Formula	Symmetry	System	Functional	Remark	Result
Ga4Al2P3Sb3	P-4m2	-1.2% uniaxial strain along [110]	GLLB-SC	-	hole effective mass (harmonic mean over directions) 0.147 m_0
MgCdS2	No. 166	(0001)-plane biaxial strain: -0.75%	DFT (LDA)	-	hole effective mass (harmonic mean over directions) 0.700 m_0; strain energy 1.016 meV per atom; average in-plane normal stress (+ tensile, − compressive) -1.192 GPa
Al3PAs2	No. 44	-	DFT (r2SCAN)	-	hole effective mass (harmonic mean over directions) 0.301 m_0; isotropic shear modulus μ (Hill approximation) 47.16 GPa; Young's modulus (Voigt–Reuss–Hill average) 118.4 GPa; Poisson's ratio (Voigt–Reuss–Hill average) 0.255; empirically predicted hardness HV 7.121 GPa
cubic Li3Bi	No. 225	-0.75% [111] uniaxial strain	PBE+D3(BJ)	-	hole effective mass (harmonic mean over directions) 0.187 m_0; strain energy 0.341 meV per atom; longitudinal stress in uniaxial tension (+) or compression (−) -0.807 GPa
HfSi2O6	No. 21	at the lattice parameters of TiSi2O6	DFT-PBEsol	doubtful	hole effective mass (harmonic mean over directions) 1.691 m_0
Li2TaNbO6	No. 83	-	PW91	doubtful	hole effective mass (harmonic mean over directions) 1.862 m_0
TiSi2O6	No. 5	(001)-plane biaxial strain: +1.5%	DFT-PBE	-	hole effective mass (harmonic mean over directions) 2.977 m_0; strain energy 1.101 meV per atom; average in-plane normal stress (+ tensile, − compressive) 1.026 GPa
LuAl3O6	No. 146	-	DFT-PBEsol	doubtful	hole effective mass (harmonic mean over directions) 2.332 m_0